First-principles data

Q: What does r2SCAN ΔSCF on r2SCAN+rVV10 geometries give for a surface Ir atom (bonded to 9 Ir, and to Ta of the adsorbate; level with the adsorbate-free surface's top heavy atom) beside intact adsorbed TaCl5 on pristine iridium (111) substrate (adsorbed at an areal density of 0.98/nm²) (remark: its lab check passed, but had no case like this)?
A: The Ir 4f7/2 core-level binding energy (CLBE, Fermi-level reference, aligned to one measured peak) is 60.47 eV, the binding energy offset of the iridium 4f7/2 photoemission peak from the substrate's own peak is -0.34 eV, the Ir 4f7/2 core-level shift excluding final-state screening, relative to the same line of the substrate is -0.53 eV and the Ir 4f7/2 core-level shift from the substrate line (final-state part only) is 0.19 eV.